Formula & Space group & System & Theory & Remark & net spin moment [μB per atom] & lab value \\
\hline
C1 Hf4 N4 V1 & R3m & - & TPSS & - & 0.13 & - \\
Li1 Mn2 Na1 O4 & P2 & - & r²SCAN & - & 0.00 & - \\
rock-salt GdS & - & - & WC & not the ground state & 3.40 & - \\
corundum V2O3 & R-3c & - & PBE & - & 0.45 & - \\
Ga1 Mn3 & Pm-3n & - & PBEsol & - & 0.21 & Ga1 Mn3 (D022, I4/mmm): saturation moment per atom 0.26 μB \\
Co8 Nb3 Ta1 & P3m1 & moments aligned ferromagnetically & PBEsol & doubtful & 0.19 & - \\
As3 Mn1 O9 Rb1 & P-6c2 & - & r²SCAN & - & 0.00 & - \\
Cr1 N2 Ti1 & P4/mmm & - & PBE & - & 0.60 & - \\
Se8 V1 W1 Zr2 & - & sheet, both in-plane lattice constants changed by +3.6% & PBE & not the ground state; doubtful & 0.16 & - \\
Ag5 Fe1 O4 & Aea2 & - & PBE+U & - & 0.00 & - \\
Cu1 Mg2 O4 Zn1 & R3m & - & WC & - & 0.12 & - \\
Hf2 O8 Ti1 V1 & P2/m & - & LAK & - & 0.08 & - \\
CoMg2 & P-3m1 & - & PBE & - & 0.41 & - \\
Co3 Mn3 Sn2 & P-4m2 & -1.6% isotropic strain within the (001) plane & PBEsol & - & 1.48 & - \\
Cd1 Mn1 Se2 & Cm & -0.8% isotropic strain within the (010) plane & LDA & - & 0.00 & - \\
Co4 Mn1 Ni3 & P-4m2 & uniaxial strain ε = +1% along [001] & PBEsol & - & 1.41 & - \\
Cr2 O9 Ta2 Zn2 & C2 & - & PBE+U & - & 0.53 & - \\
Br2 Fe1 N2 V1 & P-6m2 & - & rev-vdW-DF2 & - & 0.75 & - \\
Cr2 K1 La1 O6 & P4/mmm & at p = 8 GPa & HSE06 & - & 0.40 & - \\
KCo2O3 & R-3m & - & r²SCAN & - & 0.33 & - \\
Ca1 O2 Ru1 Se1 & P4/mmm & at p = 15 GPa & r²SCAN & doubtful & 0.18 & - \\
La1 Nd1 & R-3m & (0001) biaxial strain, ε∥ = +1.5%, ε⊥ = 0 & PBE & - & 2.10 & - \\
Co3 Fe1 & Pmmm & - & PBE & - & 1.80 & - \\
K2In2Cr2O7 & P-3m1 & - & r²SCAN & - & 0.00 & - \\
Cr1 Pt1 Te4 & P2/m & at p = 4 GPa & PBE & - & 0.46 & - \\
As2 Fe1 O6 & Pmna & - & r²SCAN & - & 0.44 & - \\
Cl12 Fe1 Rb4 Sb1 & P4/mmm & -2% isotropic strain within the (001) plane & PBE & - & 0.28 & - \\
VTaO4 & P-4m2 & - & PW91 & - & 0.33 & - \\
Fe1 Na1 O6 Zr2 & Amm2 & - & PBEsol & not the ground state & 0.50 & - \\
Br2 Ni1 & R-3m & +1.6% isotropic strain within the (0001) plane & PBE & - & 0.67 & - \\
Al1 Cu1 Mn4 Se8 & F-43m & - & PBE & - & 1.13 & - \\
Ir1 Na4 O6 Ru1 & C2 & at p = 4 GPa & PBE & - & 0.25 & - \\